Calculated properties

Within VASP (PBEsol with hybrid band edges), Cu$_{2}$O doped to 10^15 cm⁻³ with sodium and grown at 780 °C with the anion chemical potential a fraction 0.5 of the way from the anion-poor to the anion-rich limit is found to have a log10 of the compensating charge per cm³ of 18.71. WS$_{2}$ doped to 10^20.43 cm⁻³ with niobium and grown at 650 °C with the anion chemical potential a fraction 0.85 of the way from the anion-poor to the anion-rich limit was studied in VASP (PBEsol with hybrid band edges) (remark: an upper limit), where its log10 of the compensating charge per cm³ equals 12.